Relaxed structures from a DFT study of these cases:
- an O vacancy with added 2 H near the interface of Si4O5N2 on Si(001)
- an O vacancy near the interface of Si4O5N2 on Si(001)

They can include metastable forms and reference structures, such as a clean host or a free molecule. Learned potentials proposed many of the starting structures, and made any amorphous part.

A periodic cell (H8N22O53Si154), relaxed in r2SCAN:
237
Lattice="11.5491 0 0 0 11.5491 0 -0.5436 -0.5228 28.8671" pbc="T T T"
O 10.903 7.338 0.155
O 0.388 11.347 0.324
O 3.293 11.311 0.333
Si 9.29 3.842 0.541
O 5.131 6.025 0.586
Si 4.563 7.541 0.64
Si 4.937 11.254 0.629
Si 10.295 11.379 0.553
Si 2.211 3.591 0.745
Si 5.174 3.282 0.833
Si 9.463 7.458 1.008
Si 2.272 7.586 1.031
Si 1.841 11.351 1.139
Si 9.565 1.785 1.801
O 5.583 8.08 1.792
Si 5.471 5.24 2.029
Si 9.554 9.563 2.009
Si 5.482 1.454 2.136
Si 1.814 5.545 2.082
Si 9.397 5.509 2.209
Si 1.85 1.818 2.265
Si 5.542 9.659 2.278
Si 1.816 9.419 2.392
Si 7.587 1.709 3.255
Si 11.35 1.842 3.413
Si 11.402 5.547 3.441
Si 7.402 5.59 3.399
Si 7.61 9.637 3.407
Si 3.676 5.562 3.533
Si 11.345 9.432 3.54
Si 3.709 1.701 3.651
Si 3.699 9.546 3.737
Si 7.498 3.634 4.722
Si 7.5 7.587 4.704
Si 7.583 -0.075 4.821
Si 11.356 7.477 4.829
Si 11.362 11.432 4.79
Si 3.707 3.67 4.92
Si 11.373 3.682 4.859
Si 3.71 7.505 4.891
Si 3.652 11.42 5.06
Si 9.404 7.51 6.142
Si 5.653 3.648 6.211
Si 1.744 3.656 6.226
Si 9.41 3.678 6.159
Si 1.739 7.509 6.191
Si 5.652 7.535 6.193
Si 5.665 11.404 6.229
Si 9.476 11.422 6.196
Si 1.67 11.411 6.252
Si 5.652 5.596 7.545
Si 9.414 5.602 7.538
Si 1.707 9.45 7.534
Si 9.442 9.455 7.511
Si 5.63 1.746 7.593
Si 1.724 1.758 7.606
Si 9.453 1.772 7.57
Si 1.74 5.594 7.566
Si 5.627 9.458 7.557
Si 3.678 1.728 8.911
Si 7.538 1.733 8.945
Si 3.693 5.588 8.889
Si 7.531 5.599 8.946
Si 11.352 5.598 8.917
Si 3.65 9.465 8.863
Si 7.542 9.461 8.916
Si 11.357 9.455 8.901
Si 11.365 1.752 8.953
Si 3.652 7.542 10.216
Si 7.524 -0.187 10.319
Si 3.678 3.648 10.252
Si -0.177 3.666 10.29
Si 7.522 3.654 10.277
Si -0.175 7.55 10.262
Si 7.529 7.547 10.275
Si -0.176 11.359 10.305
Si 3.656 11.356 10.268
Si 5.556 -0.191 11.647
Si 1.768 3.628 11.631
Si 9.438 3.613 11.617
Si 5.59 3.653 11.617
Si 1.757 7.511 11.628
Si 5.558 7.602 11.574
Si 9.463 7.558 11.618
Si 1.765 -0.199 11.674
Si 9.457 -0.189 11.677
Si 5.542 5.656 12.841
Si 9.492 5.575 12.852
Si 5.551 1.73 13.001
Si 1.756 5.554 12.962
Si 1.817 9.414 13.036
Si 1.737 1.725 13.054
Si 9.437 1.727 13.05
Si 9.443 9.445 13.05
Si 5.564 9.461 13.051
Si 7.52 5.71 14.043
Si -0.202 5.393 14.269
Si 3.701 5.642 14.3
Si -0.127 9.354 14.337
Si -0.193 1.678 14.438
Si 7.464 1.685 14.36
Si 3.666 1.792 14.429
Si 7.488 9.516 14.414
Si 3.697 9.441 14.524
Si 7.361 3.806 15.313
Si -0.112 7.336 15.528
Si 7.53 7.494 15.575
Si 3.63 3.784 15.744
Si -0.219 11.223 15.73
Si 3.689 -0.106 15.83
Si 7.484 -0.169 15.902
Si -0.239 3.57 15.872
Si 3.747 7.447 15.858
Si 9.109 3.844 16.779
Si 5.642 4.4 16.809
Si 9.497 7.078 16.776
H 1.621 1.721 16.927
Si 1.709 6.845 16.915
Si 5.785 6.755 16.944
Si 1.672 0.226 17
Si 1.739 4.35 17.084
Si 9.485 -0.194 17.17
Si 5.544 -0.07 17.319
N 9.309 5.429 17.425
O 8.328 2.773 17.805
H 9.797 1.081 17.875
O 1.439 7.818 18.246
O 5.297 10.085 18.227
O 6.045 3.911 18.362
N 9.77 7.649 18.421
O 9.476 10.253 18.401
N 5.705 1.3 18.457
O 6.275 6.958 18.504
Si 6.945 2.579 18.631
O 2.085 3.752 18.582
Si 9.705 6.016 18.963
H 0.419 9.95 19.05
Si 1.884 0.163 19.347
Si 9.332 8.979 19.379
O 11.146 5.476 19.481
Si 4.417 9.978 19.607
N 3.566 -0.061 19.658
Si 1.83 8.302 19.716
O 3.389 8.716 19.735
Si 4.611 1.341 19.839
Si 7.124 7.063 19.885
N 1.051 10.019 19.861
Si 10.854 1.706 19.989
N 7.763 8.68 19.997
N 1.171 1.576 20.07
O 7.467 2.319 20.133
Si 2.032 3.102 20.078
N 8.478 5.934 20.131
N 3.608 2.596 20.61
O 10.616 0.161 20.688
O 1.331 7.124 20.739
O 10.309 9.157 20.73
O 7.614 -0.301 20.83
O 5.42 9.762 20.847
Si 0.431 5.694 20.858
H 6.13 6.843 20.935
O 1.401 4.362 20.997
Si 7.027 9.765 21.085
Si -0.221 10.372 21.132
Si 7.126 1.192 21.269
N 5.44 1.157 21.384
O 10.421 2.585 21.372
Si 8.979 5.648 21.747
N 10.721 5.862 22.046
H 2.983 0.579 22.11
Si 3.964 1.663 22.11
O 8.534 4.189 22.274
O 8.044 1.65 22.509
Si 9.257 2.747 22.463
O 0.577 10.47 22.544
O 8.091 6.736 22.558
O 7.322 9.29 22.615
Si 7.215 7.839 23.33
O 5.626 7.453 23.364
O 3.993 2.101 23.683
Si 10.932 6.181 23.729
H 1.133 4.657 23.792
O 9.919 2.659 23.922
O 10.782 7.775 24.048
Si 0.963 10.964 24.094
N 0.835 5.474 24.312
O 3.21 8.124 24.304
O 2.448 0.037 24.355
H 7.065 4.395 24.359
O -0.074 0.587 24.481
O 9.62 5.577 24.48
Si 4.684 7.537 24.679
Si 3.56 1.091 24.927
N 7.805 7.776 24.936
N 0.847 9.539 25.044
Si 10.468 1.704 25.076
N 7.083 4.98 25.183
Si 8.354 6.116 25.335
Si 10.883 8.79 25.317
O 4.866 0.278 25.435
O 4.575 6.056 25.374
O 9.76 9.942 25.433
Si 2.164 8.55 25.492
O 9.261 0.942 25.839
N 5.341 8.648 25.817
Si 1.323 5.583 25.967
Si 7.021 8.856 26.047
N 7.249 10.579 26.034
O 3.005 1.995 26.148
O -0.341 2.712 26.084
Si 5.705 5.174 26.176
O 1.769 7.126 26.169
Si 8.883 10.998 26.318
O 2.45 4.514 26.43
O 2.917 9.425 26.614
Si 5.902 -0.062 26.659
O 10.873 7.944 26.693
N 5.069 3.704 26.808
Si 3.377 3.324 27.038
N -0.017 5.285 27.017
N 8.845 6.199 26.956
Si 4.402 9.128 27.16
O 6.459 1.321 27.299
Si -0.384 3.644 27.395
O 6.267 6.063 27.427
Si 10.439 6.55 27.419
O 7.405 8.407 27.568
Si 6.045 2.77 27.935
N 5.067 10.551 27.88
O 9.175 10.864 27.906
Si 7.599 6.825 27.963
O 9.796 3.594 28.211
O 4.3 7.904 28.196
O 0.647 2.909 28.375
O 7.378 3.467 28.523
H 1.207 7.279 28.538
N 3.163 3.003 28.749

A periodic cell (H8N22O53Si154), relaxed in r2SCAN:
237
Lattice="11.5491 0 0 0 11.5491 0 -0.5436 -0.5228 28.8671" pbc="T T T"
O 10.901 7.327 0.179
O 0.382 11.342 0.314
O 3.29 11.313 0.335
Si 10.289 11.401 0.53
Si 9.287 3.848 0.589
O 5.129 6.023 0.595
Si 4.932 11.254 0.641
Si 2.206 3.566 0.695
Si 4.553 7.535 0.656
Si 5.199 3.286 0.844
Si 9.457 7.453 1.027
Si 2.258 7.582 1.032
Si 1.833 11.344 1.134
Si 9.549 1.781 1.816
O 5.561 8.074 1.819
Si 5.462 5.242 2.044
Si 1.786 5.524 2.046
Si 9.538 9.575 1.992
Si 5.477 1.454 2.144
Si 1.83 1.818 2.246
Si 9.364 5.516 2.242
Si 5.527 9.657 2.292
Si 1.803 9.416 2.392
Si 7.575 1.705 3.269
Si 11.339 1.841 3.415
Si 11.389 5.543 3.437
Si 7.377 5.6 3.425
Si 7.6 9.642 3.409
Si 3.643 5.551 3.517
Si 11.327 9.438 3.532
Si 3.688 1.706 3.64
Si 3.68 9.547 3.743
Si 7.484 3.635 4.729
Si 7.483 7.596 4.716
Si 7.569 -0.076 4.832
Si 11.34 7.477 4.821
Si 11.35 11.432 4.792
Si 3.687 3.669 4.916
Si 11.358 3.682 4.857
Si 3.688 7.497 4.882
Si 3.632 11.428 5.056
Si 9.392 7.508 6.144
Si 1.725 3.655 6.223
Si 5.635 3.65 6.207
Si 9.397 3.677 6.161
Si 1.721 7.505 6.187
Si 5.627 7.533 6.191
Si 5.644 11.408 6.231
Si 9.464 11.422 6.201
Si 1.656 11.411 6.255
Si 5.636 5.595 7.546
Si 9.4 5.6 7.541
Si 1.693 9.444 7.53
Si 9.43 9.453 7.513
Si 1.706 1.761 7.605
Si 5.613 1.755 7.592
Si 9.439 1.774 7.573
Si 1.721 5.589 7.565
Si 5.603 9.457 7.552
Si 3.661 1.747 8.906
Si 7.521 1.737 8.944
Si 3.675 5.579 8.888
Si 7.515 5.595 8.948
Si 11.338 5.593 8.92
Si 11.346 9.45 8.901
Si 3.632 9.456 8.861
Si 7.521 9.458 8.909
Si 11.351 1.753 8.956
Si 3.644 -0.183 10.235
Si 3.633 7.527 10.212
Si -0.191 3.663 10.298
Si 3.66 3.654 10.274
Si 7.503 3.652 10.285
Si -0.19 7.545 10.263
Si 7.511 7.546 10.273
Si -0.188 11.356 10.3
Si 7.507 11.361 10.309
Si 1.77 -0.18 11.646
Si 5.529 -0.194 11.621
Si 5.577 3.647 11.641
Si 9.422 3.607 11.621
Si 1.742 7.505 11.629
Si 5.537 7.573 11.569
Si 9.446 7.559 11.615
Si 9.44 -0.2 11.667
Si 1.744 3.646 11.657
Si 9.47 5.576 12.845
Si 5.548 5.648 12.877
Si 5.536 1.701 13.006
Si 9.419 1.71 13.041
Si 1.719 5.572 13.004
Si 1.831 9.437 12.991
Si 5.52 9.451 13.004
Si 1.725 1.722 13.054
Si 9.424 9.444 13.05
Si 7.535 5.669 14.084
Si -0.265 5.447 14.304
Si 3.688 5.642 14.316
Si -0.094 9.404 14.286
Si 7.452 1.623 14.358
Si -0.211 1.698 14.428
Si 3.649 1.794 14.44
Si 7.416 9.444 14.364
Si 3.682 9.42 14.513
Si 7.37 3.735 15.307
Si -0.126 7.417 15.522
Si 7.58 7.456 15.595
Si -0.262 11.257 15.739
Si 3.668 -0.126 15.824
Si -0.297 3.595 15.838
Si 3.636 3.787 15.768
Si 7.463 -0.26 15.879
Si 3.762 7.437 15.88
Si 9.547 8.054 16.732
Si 9.066 3.743 16.838
Si 5.686 4.382 16.81
Si 1.689 6.897 16.92
Si 1.635 0.186 17.001
Si 1.683 4.373 17.011
Si 5.825 6.751 16.967
Si 9.422 10.439 16.952
H 1.608 1.68 17.069
Si 5.531 -0.128 17.302
N 9.172 5.222 17.524
O 8.342 2.441 17.722
O 5.307 10.05 18.237
O 6.127 3.834 18.333
O 1.399 7.844 18.251
N 5.669 1.246 18.446
N 9.729 7.75 18.442
O 1.928 3.663 18.516
O 6.26 7.007 18.535
Si 6.964 2.461 18.581
O 9.478 10.42 18.636
H 10.428 1.586 18.804
Si 9.651 6.057 18.825
Si 1.855 -0.126 19.309
O 11.123 5.588 19.437
Si 9.347 9.024 19.511
N 3.539 -0.097 19.646
Si 4.418 9.933 19.604
Si 1.791 8.382 19.712
O 3.397 8.678 19.652
Si 4.557 1.314 19.792
Si 7.13 7.105 19.905
Si 2.021 3.212 20.038
O 7.455 2.268 20.112
N 8.506 6.038 20.127
N 7.753 8.729 20.069
N 1.151 10.003 20.059
Si 10.837 1.483 20.201
N 1.101 1.557 20.195
N 3.536 2.599 20.565
O 1.327 7.176 20.743
Si 0.394 5.793 20.806
O 7.581 -0.28 20.947
O 10.632 0.079 20.939
O 10.323 9.103 20.863
O 5.387 9.774 20.88
O 1.366 4.418 20.956
H 6.136 6.869 20.957
O 10.182 2.613 21.133
H 1.352 1.313 21.166
Si 6.991 9.779 21.154
Si -0.117 10.241 21.208
Si 7.057 1.213 21.287
N 5.367 1.18 21.355
Si 8.996 5.728 21.716
N 10.733 5.89 22.047
H 2.862 0.671 22.099
Si 3.921 1.701 22.091
O 8.542 4.264 22.266
Si 9.169 2.796 22.414
O 7.927 1.752 22.537
O 8.113 6.774 22.584
O 7.27 9.312 22.688
O 0.572 10.456 22.668
O 5.628 7.426 23.396
Si 7.21 7.842 23.365
O 3.981 2.096 23.668
O 10.052 2.57 23.728
H 1.349 4.877 23.714
Si 10.945 6.187 23.736
O 10.789 7.781 24.068
Si 0.988 10.946 24.187
H 7.044 4.438 24.334
N 0.841 5.486 24.34
O 3.208 8.107 24.345
O 2.49 0.01 24.369
O 9.643 5.571 24.497
O 0.005 0.61 24.599
Si 4.686 7.523 24.709
Si 3.579 1.087 24.936
Si 10.451 1.709 25.027
N 7.816 7.768 24.964
N 0.859 9.527 25.127
N 7.097 4.974 25.189
Si 8.371 6.109 25.35
Si 10.885 8.784 25.345
O 4.896 0.293 25.438
O 4.58 6.038 25.393
O 9.772 9.948 25.433
Si 2.177 8.536 25.548
O 9.194 0.943 25.693
N 5.352 8.633 25.841
Si 1.337 5.583 25.993
N 7.25 10.565 26.044
O 3.014 1.998 26.142
O 11.024 2.787 26.059
Si 7.031 8.844 26.072
Si 5.72 5.163 26.189
O 1.794 7.117 26.235
Si 8.877 11.017 26.281
O 2.47 4.511 26.433
O 2.939 9.428 26.646
Si 5.913 -0.067 26.674
O 10.859 7.94 26.719
N 5.088 3.689 26.812
Si 3.393 3.32 27.045
N -0.007 5.289 27.031
N 8.852 6.176 26.974
Si 4.422 9.121 27.186
O 6.475 1.311 27.314
Si -0.389 3.654 27.405
O 6.275 6.051 27.44
Si 10.442 6.542 27.444
O 7.421 8.397 27.591
Si 6.074 2.767 27.942
N 5.079 10.551 27.895
O 9.201 10.964 27.868
Si 7.606 6.81 27.981
O 0.729 2.865 28.245
O 4.318 7.897 28.218
O 9.896 3.641 28.374
O 7.439 3.453 28.47
H 1.199 7.298 28.542
N 3.192 2.993 28.753

A periodic cell (H8N22O53Si154), relaxed in r2SCAN:
237
Lattice="11.5491 0 0 0 11.5491 0 -0.5436 -0.5228 28.8671" pbc="T T T"
O 10.887 7.329 0.187
O 0.375 11.341 0.312
O 3.284 11.313 0.333
Si 10.281 11.4 0.525
Si 9.277 3.852 0.613
O 5.131 6.022 0.599
Si 4.927 11.253 0.641
Si 2.212 3.561 0.689
Si 4.551 7.532 0.66
Si 5.211 3.29 0.843
Si 9.441 7.452 1.03
Si 2.254 7.581 1.031
Si 1.827 11.343 1.131
Si 9.541 1.778 1.818
O 5.556 8.074 1.824
Si 1.777 5.521 2.04
Si 9.526 9.576 1.99
Si 5.475 1.454 2.141
Si 5.458 5.242 2.051
Si 1.825 1.817 2.242
Si 9.339 5.522 2.259
Si 5.518 9.658 2.295
Si 1.796 9.415 2.39
Si 7.57 1.705 3.271
Si 11.335 1.841 3.412
Si 11.379 5.544 3.433
Si 7.36 5.608 3.443
Si 7.591 9.646 3.411
Si 3.632 5.551 3.516
Si 11.319 9.438 3.528
Si 3.685 1.708 3.636
Si 3.672 9.549 3.744
Si 7.477 3.635 4.732
Si 7.474 7.605 4.724
Si 7.563 -0.074 4.834
Si 11.333 7.478 4.818
Si 11.344 11.433 4.789
Si 3.68 3.669 4.914
Si 11.351 3.683 4.854
Si 3.681 7.498 4.881
Si 3.627 11.43 5.055
Si 9.386 7.511 6.144
Si 1.719 3.656 6.219
Si 5.628 3.651 6.207
Si 9.392 3.679 6.16
Si 1.713 7.507 6.184
Si 5.618 7.538 6.195
Si 5.638 11.411 6.232
Si 9.46 11.425 6.201
Si 1.651 11.413 6.252
Si 5.631 5.596 7.544
Si 9.396 5.601 7.539
Si 1.688 9.447 7.526
Si 9.426 9.456 7.513
Si 1.7 1.764 7.602
Si 5.607 1.758 7.593
Si 9.434 1.777 7.573
Si 1.716 5.591 7.56
Si 5.597 9.461 7.554
Si 3.655 1.75 8.904
Si 7.516 1.742 8.944
Si 3.67 5.581 8.883
Si 7.51 5.595 8.945
Si 11.334 5.595 8.916
Si 3.625 9.461 8.859
Si 7.518 9.462 8.909
Si 11.342 9.454 8.899
Si 11.347 1.756 8.954
Si 3.639 -0.179 10.232
Si 3.629 7.529 10.206
Si 7.504 -0.183 10.308
Si -0.194 3.667 10.295
Si 3.655 3.657 10.27
Si 7.498 3.656 10.288
Si -0.191 7.547 10.258
Si 7.51 7.546 10.269
Si -0.19 11.359 10.298
Si 1.767 -0.175 11.644
Si 5.524 -0.187 11.617
Si 9.422 3.613 11.62
Si 5.569 3.651 11.64
Si 1.741 7.506 11.624
Si 5.534 7.575 11.559
Si 9.446 7.558 11.61
Si 9.439 -0.193 11.665
Si 1.741 3.65 11.654
Si 9.476 5.578 12.848
Si 5.541 5.656 12.874
Si 5.528 1.706 13.007
Si 9.424 1.717 13.041
Si 1.719 5.576 13.002
Si 1.833 9.439 12.984
Si 9.421 9.445 13.039
Si 5.52 9.453 12.991
Si 1.722 1.727 13.051
Si 7.531 5.675 14.072
Si 7.452 1.633 14.347
Si -0.257 5.441 14.31
Si 3.684 5.651 14.319
Si -0.096 9.405 14.27
Si -0.205 1.708 14.433
Si 3.639 1.801 14.444
Si 7.413 9.448 14.352
Si 3.687 9.423 14.503
Si 7.375 3.744 15.297
Si -0.13 7.423 15.51
Si 7.569 7.46 15.582
Si -0.265 11.254 15.721
Si 3.663 -0.129 15.814
Si 3.637 3.798 15.772
Si 7.463 -0.251 15.86
Si -0.277 3.598 15.86
Si 3.757 7.45 15.884
Si 9.538 8.049 16.713
Si 9.076 3.742 16.823
Si 5.693 4.382 16.807
Si 1.675 6.923 16.922
Si 9.418 10.438 16.924
Si 1.631 0.12 17.004
Si 5.823 6.752 16.964
H 1.612 1.621 17.079
Si 1.707 4.386 17.053
Si 5.535 -0.11 17.279
N 9.175 5.218 17.518
O 8.341 2.437 17.682
O 1.367 7.928 18.249
O 5.31 10.049 18.196
O 6.142 3.834 18.327
N 5.687 1.246 18.436
N 9.732 7.744 18.423
O 2.021 3.734 18.549
O 6.267 7.013 18.53
Si 6.982 2.46 18.567
O 9.491 10.415 18.608
Si 9.659 6.052 18.818
H 10.292 1.613 18.851
Si 1.858 0.082 19.336
O 11.133 5.59 19.431
Si 9.347 9.023 19.477
N 3.553 -0.079 19.623
Si 4.433 9.955 19.562
Si 1.849 8.293 19.721
O 3.424 8.674 19.661
Si 4.588 1.33 19.797
Si 7.142 7.103 19.898
N 1.112 1.555 20.022
Si 1.991 3.11 20.039
O 7.492 2.266 20.09
N 8.517 6.04 20.122
N 7.767 8.729 20.059
Si 10.924 1.519 20.165
N 1.316 10.016 20.32
N 3.545 2.566 20.574
O 1.391 7.095 20.73
Si 0.406 5.718 20.808
O 10.372 9.107 20.805
O 5.396 9.791 20.844
O 7.608 -0.287 20.932
O 10.629 0.089 20.869
O 1.33 4.337 20.961
H 6.147 6.876 20.951
Si 6.998 9.783 21.137
H 2.021 10.128 21.062
O 10.285 2.624 21.158
Si 7.098 1.215 21.269
Si -0.19 10.288 21.29
N 5.41 1.187 21.351
Si 9.006 5.721 21.711
N 10.746 5.892 22.045
H 2.953 0.558 22.093
Si 3.93 1.656 22.082
O 8.573 4.248 22.248
Si 9.231 2.789 22.395
O 7.995 1.736 22.507
O 8.111 6.762 22.577
O 7.263 9.3 22.67
O 0.466 10.484 22.751
O 5.619 7.426 23.39
Si 7.205 7.832 23.354
O 3.969 2.079 23.657
O 10.071 2.577 23.743
Si 10.953 6.183 23.736
H 1.237 4.733 23.776
O 10.814 7.777 24.077
H 7.05 4.427 24.331
N 0.847 5.476 24.341
O 3.201 8.115 24.345
Si 0.958 10.976 24.262
O 2.471 0.008 24.385
O 9.641 5.575 24.488
O 0.003 0.638 24.711
Si 4.679 7.52 24.705
Si 3.573 1.087 24.932
N 7.814 7.764 24.954
Si 10.416 1.731 25.062
N 7.095 4.973 25.18
N 0.851 9.534 25.161
Si 8.37 6.105 25.344
O 4.883 0.283 25.437
O 4.574 6.034 25.387
Si 10.879 8.783 25.358
O 9.764 9.948 25.425
Si 2.174 8.539 25.555
O 9.15 0.943 25.682
N 5.347 8.625 25.839
Si 1.334 5.579 25.997
N 7.238 10.556 26.04
O 3.013 2.001 26.138
O 10.93 2.819 26.109
Si 7.026 8.836 26.065
Si 5.717 5.159 26.18
O 1.78 7.117 26.225
Si 8.863 11.014 26.275
O 2.47 4.512 26.44
Si 5.902 -0.075 26.671
O 10.843 7.945 26.732
O 2.94 9.421 26.656
N 5.091 3.686 26.808
Si 3.396 3.319 27.044
N 8.85 6.169 26.971
N -0.001 5.299 27.052
Si 4.424 9.112 27.19
O 6.463 1.303 27.311
Si -0.396 3.674 27.445
O 6.272 6.046 27.432
Si 10.436 6.543 27.453
O 7.42 8.391 27.582
Si 6.084 2.766 27.935
N 5.078 10.543 27.897
O 9.197 10.965 27.86
Si 7.602 6.804 27.975
O 0.744 2.859 28.23
O 4.322 7.887 28.219
O 7.47 3.434 28.436
O 9.938 3.697 28.473
H 1.194 7.303 28.542
N 3.201 2.991 28.753

A periodic cell (H8N22O53Si154), relaxed in r2SCAN:
237
Lattice="11.5491 0 0 0 11.5491 0 -0.5436 -0.5228 28.8671" pbc="T T T"
O 10.885 7.338 0.18
O 0.371 11.349 0.306
O 3.281 11.322 0.327
Si 10.277 11.408 0.519
Si 9.273 3.861 0.606
O 5.127 6.03 0.593
Si 4.923 11.261 0.635
Si 2.208 3.569 0.684
Si 4.547 7.541 0.654
Si 5.207 3.298 0.837
Si 9.438 7.46 1.024
Si 2.25 7.59 1.025
Si 1.823 11.351 1.125
Si 9.538 1.787 1.812
O 5.55 8.082 1.818
Si 5.454 5.251 2.044
Si 1.774 5.53 2.035
Si 9.523 9.584 1.984
Si 5.472 1.463 2.135
Si 1.822 1.825 2.236
Si 9.337 5.53 2.252
Si 5.514 9.666 2.289
Si 1.792 9.424 2.384
Si 7.566 1.714 3.265
Si 11.331 1.85 3.406
Si 7.357 5.616 3.436
Si 11.375 5.553 3.427
Si 7.588 9.654 3.404
Si 3.629 5.559 3.51
Si 11.315 9.447 3.522
Si 3.681 1.716 3.63
Si 3.668 9.557 3.738
Si 7.474 3.644 4.726
Si 7.47 7.613 4.718
Si 7.559 -0.066 4.828
Si 11.348 3.692 4.848
Si 11.329 7.487 4.812
Si 11.34 11.441 4.783
Si 3.677 3.677 4.908
Si 3.677 7.506 4.875
Si 3.624 11.439 5.049
Si 9.383 7.519 6.138
Si 1.715 3.664 6.213
Si 5.624 3.659 6.2
Si 9.389 3.687 6.154
Si 1.71 7.515 6.178
Si 5.614 7.546 6.188
Si 1.647 11.421 6.246
Si 5.634 11.419 6.226
Si 9.457 11.433 6.195
Si 5.627 5.604 7.537
Si 9.392 5.609 7.533
Si 1.684 9.455 7.52
Si 5.594 9.469 7.548
Si 9.422 9.464 7.507
Si 1.696 1.772 7.596
Si 5.604 1.766 7.587
Si 9.43 1.785 7.567
Si 1.712 5.599 7.554
Si 3.651 1.758 8.898
Si 7.513 1.75 8.938
Si 11.343 1.764 8.948
Si 3.666 5.589 8.877
Si 7.506 5.604 8.939
Si 11.33 5.604 8.91
Si 3.621 9.469 8.853
Si 7.514 9.47 8.903
Si 11.339 9.462 8.893
Si 3.635 -0.171 10.226
Si 3.625 7.537 10.2
Si -0.194 -0.181 10.292
Si 7.5 -0.175 10.302
Si 3.651 3.665 10.264
Si 7.495 3.664 10.281
Si 11.351 3.675 10.289
Si 7.506 7.554 10.263
Si 11.355 7.555 10.252
Si 1.763 -0.167 11.638
Si 5.52 -0.179 11.611
Si 9.418 3.621 11.614
Si 1.737 3.658 11.648
Si 5.566 3.659 11.634
Si 1.737 7.514 11.618
Si 5.531 7.583 11.553
Si 9.442 7.566 11.604
Si 9.435 -0.185 11.658
Si 9.472 5.587 12.842
Si 5.537 5.664 12.867
Si 1.718 1.735 13.044
Si 5.524 1.714 13
Si 9.42 1.725 13.035
Si 1.715 5.584 12.996
Si 1.829 9.447 12.977
Si 5.516 9.461 12.985
Si 9.417 9.453 13.033
Si 7.527 5.683 14.066
Si 7.448 1.641 14.341
Si -0.261 5.449 14.304
Si 3.681 5.659 14.313
Si -0.1 9.413 14.264
Si 7.41 9.457 14.346
Si -0.209 1.716 14.427
Si 3.636 1.81 14.437
Si 3.684 9.431 14.497
Si 7.371 3.752 15.291
Si -0.134 7.431 15.504
Si 7.565 7.468 15.576
Si -0.269 11.262 15.715
Si 3.66 -0.12 15.808
Si 3.633 3.806 15.765
Si 7.46 -0.242 15.854
Si -0.281 3.606 15.854
Si 3.753 7.459 15.878
Si 9.534 8.058 16.706
Si 9.072 3.75 16.817
Si 5.689 4.391 16.801
Si 1.671 6.932 16.915
Si 9.415 10.446 16.918
Si 1.627 0.129 16.997
Si 1.703 4.395 17.047
Si 5.82 6.76 16.958
H 1.608 1.629 17.072
Si 5.532 -0.102 17.273
N 9.171 5.227 17.512
O 8.337 2.445 17.676
O 1.364 7.937 18.242
O 5.307 10.058 18.19
O 6.138 3.843 18.321
N 5.683 1.255 18.43
N 9.728 7.752 18.417
O 2.018 3.742 18.542
O 6.263 7.021 18.524
Si 6.978 2.468 18.56
O 9.488 10.424 18.602
H 10.288 1.62 18.844
Si 9.655 6.06 18.811
Si 1.855 0.09 19.329
O 11.129 5.599 19.425
Si 9.344 9.032 19.47
N 3.55 -0.071 19.617
Si 4.43 9.963 19.556
Si 1.846 8.301 19.714
O 3.42 8.682 19.655
Si 4.584 1.339 19.791
Si 7.138 7.111 19.891
N 1.109 1.563 20.015
Si 1.987 3.119 20.032
O 7.488 2.275 20.084
N 8.514 6.048 20.116
N 7.764 8.737 20.053
Si 10.921 1.527 20.158
N 1.313 10.024 20.313
N 3.541 2.575 20.568
O 1.387 7.103 20.723
Si 0.403 5.727 20.801
O 10.369 9.115 20.798
O 5.393 9.8 20.838
O 7.604 -0.279 20.926
O 10.626 0.098 20.864
H 6.144 6.885 20.945
O 1.327 4.346 20.954
Si 6.995 9.791 21.131
H 2.018 10.136 21.055
O 10.281 2.633 21.151
N 5.406 1.195 21.345
Si 7.094 1.223 21.263
Si -0.193 10.296 21.283
Si 9.003 5.729 21.705
N 10.742 5.901 22.038
H 2.948 0.567 22.087
Si 3.927 1.664 22.076
O 8.57 4.257 22.241
Si 9.228 2.797 22.388
O 7.991 1.744 22.501
O 8.108 6.77 22.571
O 7.26 9.309 22.664
O 0.464 10.491 22.744
Si 7.202 7.84 23.348
O 5.616 7.435 23.384
O 3.965 2.087 23.651
O 10.067 2.585 23.737
Si 10.949 6.191 23.729
H 1.241 4.749 23.766
O 10.809 7.786 24.07
H 7.047 4.435 24.325
N 0.843 5.485 24.335
O 3.197 8.123 24.339
Si 0.955 10.983 24.255
O 2.468 0.016 24.379
O 9.638 5.583 24.482
O -0.001 0.644 24.703
Si 4.675 7.528 24.699
Si 3.57 1.095 24.926
N 7.81 7.772 24.948
Si 10.413 1.738 25.055
N 7.091 4.981 25.174
N 0.847 9.542 25.154
Si 8.367 6.113 25.338
O 4.88 0.292 25.431
O 4.571 6.043 25.381
Si 10.876 8.791 25.351
O 9.761 9.957 25.419
Si 2.17 8.546 25.549
O 9.148 0.951 25.677
N 5.344 8.633 25.833
Si 1.331 5.588 25.991
N 7.235 10.564 26.034
O 3.009 2.009 26.132
O 10.931 2.826 26.101
Si 7.022 8.845 26.059
Si 5.714 5.167 26.174
O 1.778 7.125 26.22
Si 8.859 11.023 26.269
O 2.467 4.521 26.434
O 2.936 9.429 26.65
Si 5.899 -0.066 26.665
O 10.84 7.953 26.725
N 5.087 3.694 26.802
Si 3.392 3.327 27.038
N -0.005 5.307 27.045
N 8.847 6.177 26.965
Si 4.42 9.121 27.183
O 6.46 1.311 27.305
Si -0.399 3.682 27.437
O 6.269 6.055 27.426
Si 10.432 6.552 27.447
O 7.416 8.399 27.577
Si 6.08 2.774 27.93
N 5.074 10.551 27.891
O 9.193 10.973 27.854
Si 7.599 6.812 27.969
O 0.739 2.868 28.225
O 4.318 7.896 28.213
O 7.464 3.444 28.432
O 9.931 3.704 28.462
H 1.192 7.311 28.535
N 3.197 2.999 28.747
